DFT results

I41md NbAs(101) on Ibam SiSe2(010); r2SCAN+rVV10 with HSE06 band edges (remark: this method failed a lab check: a barrier's change between two metals on one substrate); barrier height ΦBn 1.09 eV; barrier height ΦBp 1.57 eV